At the rev-vdW-DF2 level, BH3 adsorbed on Mo(110) precovered with 6.2 I per nm² (1.12 nm² cell) shows a net Bader charge on the adsorbate of -0.68 e, a work function change on adsorption of 0.04 eV and a highest harmonic wavenumber of the adsorbate of 2502 cm-1.

According to r²SCAN+rVV10, InMe3 adsorbed on bare zinc-blende ZnS(110) (non-dissociative adsorption, θ = 0.82 nm⁻²) has a net Bader charge on the adsorbate of 0.01 e and a vacuum level shift on adsorption of -0.29 eV.

At the rev-vdW-DF2 level, SiH$_{2}$I$_{2}$ adsorbed on Co/Si-terminated CoSi(100) precovered with 1.3 iPr-amd per nm² (1.56 nm² cell, iPr-amd: N,N'-diisopropylacetamidinate) shows a net Bader charge on the adsorbate of -0.24 e, a work function change on adsorption of 0.41 eV and a highest harmonic wavenumber of the adsorbate of 2078 cm-1.

At the rev-vdW-DF2 level, single H atom on the Rh(111) surface bearing 1.9 CH3C5H4 per nm² (A = 1.57 nm²) shows a net Bader charge on the adsorbate of -0.18 e, a work function change on adsorption of 0.01 eV and a highest harmonic wavenumber of the adsorbate of 1090 cm-1.

According to rev-vdW-DF2, HCl adsorbed on Ru(0001) precovered with 9.8 O per nm² (1.02 nm² cell) has a net Bader charge on the adsorbate of 0.12 e, a work function change on adsorption of -0.48 eV and a highest harmonic wavenumber of the adsorbate of 2488 cm-1.

At the rev-vdW-DF2 level, atomic hydrogen on the Ni-terminated (100) surface of δ-Ni$_{2}$Si (lattice axes b < a < c), precovered with 5.7 CO per nm² (A = 1.05 nm²) shows a net Bader charge on the adsorbate of -0.45 e, a work function change on adsorption of -0.01 eV and a highest harmonic wavenumber of the adsorbate of 1443 cm-1.

At the rev-vdW-DF2 level, TaI$_{5}$ adsorbed on a silicon-terminated TaSi$_{2}$(10-12) slab precovered with 6.5 iodine atoms per nm² (A = 1.53 nm²) (remark: the surface itself rearranges; an adsorbed state may be short-lived; it may split as it lands; the search may have missed a lower arrangement of the layer) shows a net Bader charge on the adsorbate of -0.03 e, a work function change on adsorption of -0.18 eV and a highest harmonic wavenumber of the adsorbate of 214 cm-1.

According to r²SCAN+rVV10, EtOH adsorbed on hydroxylated MgO(111), with 13.1 bridging OH per nm² (non-dissociative adsorption, θ = 1.09 nm⁻²) has a net Bader charge on the adsorbate of -0.04 e and a vacuum level shift on adsorption of 0.58 eV.

According to r²SCAN+rVV10, O$_{2}$ over Pt(111) partly covered by a (2×2) O adlayer of one-quarter monolayer in fcc threefold hollows (non-dissociative adsorption, θ = 0.94 nm⁻²) has a net Bader charge on the adsorbate of -0.22 e, a work function change on adsorption of 0.09 eV and a magnitude of the adsorbate's Hirshfeld spin moment of 1.36 μB.

At the r²SCAN+rVV10 level, CO adsorbed on hydroxylated α-Al2O3(0001), with 5.1 terminal OH and 5.1 bridging OH per nm² (coverage 0.73 per nm², intact) shows a net Bader charge on the adsorbate of 0.00 e and a vacuum level shift on adsorption of -0.08 eV.

At the rev-vdW-DF2 level, Al(CH3)2Cl adsorbed on Al-terminated RuAl(100) precovered with 1.9 tmm per nm² (1.07 nm² cell, tmm: trimethylenemethane) shows a net Bader charge on the adsorbate of -0.37 e, a work function change on adsorption of 0.19 eV and a highest harmonic wavenumber of the adsorbate of 2999 cm-1.

At the rev-vdW-DF2 level, Si-terminated MnP-type RhSi(011) (axes b < a < c) precovered with 10.1 F per nm² with adsorbed atomic Cl (A = 1.58 nm²) (remark: the surface itself rearranges; an adsorbed state may be short-lived; the layer has a lower arrangement that the search missed; may include a further rebuilding of the surface) shows a net Bader charge on the adsorbate of -0.55 e, a work function change on adsorption of -0.08 eV and a highest harmonic wavenumber of the adsorbate of 225 cm-1.